DFT results

r2SCAN+D3(BJ)-ATM+SOC predicts that Mo3ReS6Te2 (space group #1) has an electronic density of states near the Fermi level (within about 0.4 eV) of 0.236 states/eV per atom.
vdW-DF-cx predicts that a neutral tantalum vacancy (V_Ta) in a sheet of TaPdNiTe3 (36 atoms/cell) has an electronic density of states near the Fermi level (within about 0.4 eV) of 0.597 states/eV per atom.
HSE06 gives a silicon atom occupying a germanium lattice site (Si_Ge) in SrMgIrGe2 (space group #119) (1 out of 10) an electronic density of states near the Fermi level (within about 0.4 eV) of 0.455 states/eV per atom.
PBEsol predicts that a neutral Sr vacancy in SrCo3B2 (space group P6/mmm) (36-atom cell) has an electronic density of states near the Fermi level (within about 0.4 eV) of 0.630 states/eV per atom.
rVV10 gives Sr substituting for In (3-fold site) in In3Se4 (space group R-3m) (1 in 12) (remark: doubtful) an electronic density of states near the Fermi level (within about 0.4 eV) of 0.212 states/eV per atom.
LDA gives a neutral vanadium vacancy (Vac_V) (4-fold site) in V4C3 (space group #65) (28 atoms/cell) an electronic density of states near the Fermi level (within about 0.4 eV) of 0.595 states/eV per atom.
HSE12s predicts that a neutral copper vacancy (V_Cu) (next to 1 Co and 5 Cu) in TaNbCo2Cu2 (space group #8) (36 atoms/cell) has an electronic density of states near the Fermi level (within about 0.4 eV) of 0.726 states/eV per atom.
PBEsol predicts that CaCu2Al2 (space group P4/nmm) has an electronic density of states near the Fermi level (within about 0.4 eV) of 0.467 states/eV per atom.
HSE06 predicts that Zn substituting for Cu in Pd4Cu (space group I4/mmm) (1 in 5) has an electronic density of states near the Fermi level (within about 0.4 eV) of 0.816 states/eV per atom.
r2SCAN predicts that a gallium atom occupying an indium lattice site (Ga_In) (site 1 of 2) in In4BSb5 (space group #8) (1 out of 12) has an electronic density of states near the Fermi level (within about 0.4 eV) of 0.055 states/eV per atom.
r2SCAN predicts that an aluminum atom occupying a gallium lattice site (Al_Ga) (site 2 of 3) in La2Zn3Ga4Sn (space group #21) (1 out of 12) has an electronic density of states near the Fermi level (within about 0.4 eV) of 0.276 states/eV per atom.
OFR2 gives In4N3As (space group #25) an electronic density of states near the Fermi level (within about 0.4 eV) of 0.077 states/eV per atom.
rev-vdW-DF2 predicts that Ga substituting for Zn in W2Ir3Zn (space group P4/mmm) (1 in 4) has an electronic density of states near the Fermi level (within about 0.4 eV) of 0.439 states/eV per atom.
WC predicts that a strontium atom occupying a calcium lattice site (Sr_Ca) (11-fold site) in Ca2AuGe2 (space group #12) (1 out of 12) has an electronic density of states near the Fermi level (within about 0.4 eV) of 0.301 states/eV per atom.
PBEsol gives a neutral calcium vacancy (V_Ca) in Ca2LaAlN (space group #123) (30 atoms/cell) an electronic density of states near the Fermi level (within about 0.4 eV) of 0.758 states/eV per atom.
PBEsol gives EuPtGe (space group #198) an electronic density of states near the Fermi level (within about 0.4 eV) of 2.697 states/eV per atom, a degree of spin polarisation around EF of 89.81 % and a maximum spin magnetic moment on a single atom of 6.776 μ_B.
r2SCAN gives Cl substituting for B (9-fold site) in Nb3B4 (space group C2/m) (1 in 20) an electronic density of states near the Fermi level (within about 0.4 eV) of 0.308 states/eV per atom.
r2SCAN+D3(BJ) gives a palladium atom occupying a niobium lattice site (Pd_Nb) in 1T-NbS2 (1 out of 9) an electronic density of states near the Fermi level (within about 0.4 eV) of 0.504 states/eV per atom.
r2SCAN gives a neutral niobium vacancy (V_Nb) (next to 6 Mo and 2 Rh) in Nb6Mo5Rh (space group #12) (24 atoms/cell) an electronic density of states near the Fermi level (within about 0.4 eV) of 0.758 states/eV per atom.
LDA predicts that Co4CuAl5 (space group #123) has an electronic density of states near the Fermi level (within about 0.4 eV) of 0.418 states/eV per atom.
r2SCAN+D3(BJ) gives Cu2RhSe4 (space group P2/m) an electronic density of states near the Fermi level (within about 0.4 eV) of 0.419 states/eV per atom.
rSCAN gives P substituting for N (next to 4 Hf, 1 V and 1 W) in HfV2WN2 (space group P4mm) (12.5% P) an electronic density of states near the Fermi level (within about 0.4 eV) of 0.542 states/eV per atom.
HSEsol predicts that a platinum atom occupying an iron lattice site (Pt_Fe) (site 4 of 4) in Fe7Co5Ni2 (space group #123) (Pt doping level: 14.3%) has an electronic density of states near the Fermi level (within about 0.4 eV) of 0.223 states/eV per atom, a degree of spin polarisation around EF of -3.12 %, a net spin magnetic moment per cell of 30.52 μ_B and a maximum spin magnetic moment on a single atom of 3.369 μ_B.
LDA predicts that Ta substituting for Ti in Ti2GaC MAX phase (space group P63/mmc) (1 in 16) has an electronic density of states near the Fermi level (within about 0.4 eV) of 0.389 states/eV per atom.
HSE06 predicts that a zirconium atom occupying a lanthanum lattice site (Zr_La) (next to 4 Al and 4 Mg) in MgLa3Al2 (space group #164) (1 out of 18) has an electronic density of states near the Fermi level (within about 0.4 eV) of 0.518 states/eV per atom.
r2SCAN predicts that a tin atom occupying a germanium lattice site (Sn_Ge) (4-fold site) in Y2Co4GaGe3 (space group #21) (1 out of 9) has an electronic density of states near the Fermi level (within about 0.4 eV) of 0.737 states/eV per atom.
r2SCAN+SOC gives Cd substituting for Cu in Mg3Y3PdCuGa (space group P-6) (25% Cd) an electronic density of states near the Fermi level (within about 0.4 eV) of 0.654 states/eV per atom.
PBEsol gives Zr6BiSb2O6 (space group #69) (remark: doubtful: it relaxed to a cell whose proportions differ from the given one's by over 8%) an electronic density of states near the Fermi level (within about 0.4 eV) of 0.313 states/eV per atom and a formation energy referenced to the I4/mmm phases of Zr2BiO2 and Zr2SbO2 of 1.243 meV per atom.
optB88-vdW predicts that Ta3Mn (space group P4/mmm) has an electronic density of states near the Fermi level (within about 0.4 eV) of 0.720 states/eV per atom.
BEEF-vdW predicts that Rh3Sn4 (space group P-1) has an electronic density of states near the Fermi level (within about 0.4 eV) of 0.525 states/eV per atom.
r2SCAN gives a neutral copper antisite on the platinum site (Cu_Pt) in PtNiCuAl3 (space group #156) (36 atoms/cell) an electronic density of states near the Fermi level (within about 0.4 eV) of 0.253 states/eV per atom.
LDA gives Ni3Al2AgCu9 (space group #8) an electronic density of states near the Fermi level (within about 0.4 eV) of 0.490 states/eV per atom.